Computed values

InGaZnO$_4$ (amorphous, quench rate = 3 K/ps), O atom (bonded to 1 In, 1 Ga and 1 Zn; 3.61 Å from the defect) at an O vacancy holding one H (charge +1; as H on metal; the missing O was bonded to 3 In and 1 Zn; nearest metals Zn at 2.0 Å, In at 2.0 Å, In at 2.7 Å, In at 3.1 Å and Ga at 3.3 Å) / HSE06 on r²SCAN geometries (remark: such values missed their lab check; a learned potential made the glass) / quadrupole coupling C_Q of ¹⁷O 5.59 MHz